Computed values

formula & system & functional & remark & result \\
\hline
the reaction CH3OH* + Cl* → CH3O* + HCl* on Ru(0001) precovered with 5.9 Cl per nm² & 1.02 nm² cell & harmonic transition-state theory on RPBE//rev-vdW-DF2 & the saddle has no imaginary mode on a rigid slab; the barrier may be too low, as DFT didn't follow the whole path; DFT didn't follow the whole path; the saddle is mainly another motion than the bond's breaking & log10 of the forward rate constant in s⁻¹ (200 °C, per site at unit coverages) -3.9; log10 of the forward rate constant in s⁻¹ (300 °C, per site at unit coverages) -1.1; log10 of the forward rate constant in s⁻¹ (400 °C, per site at unit coverages) 0.9; log10 of the backward rate constant in s⁻¹ (300 °C, per site at unit coverages) 7.7 \\
the reaction Al(CH3)3* → Al(CH3)2* + CH3* on Mo(110) precovered with 8.0 Cl per nm² & 1.12 nm² cell & harmonic transition-state theory on optB88-vdW//rev-vdW-DF2 & the same calculation in rev-vdW-DF2 missed its lab check on clean surfaces' barriers; the saddle has no imaginary mode on a rigid slab; the layer rearranges into a higher form than its reference, and a lower one may exist; may be too fast, as any rise to the separated fragments isn't counted & log10 of the forward rate constant in s⁻¹ (200 °C) -2.2; log10 of the forward rate constant in s⁻¹ (300 °C) -0.3; log10 of the forward rate constant in s⁻¹ (400 °C) 1.0; log10 of the reaction probability per collision from the gas (300 °C, if the layer doesn't block it) -11.4 \\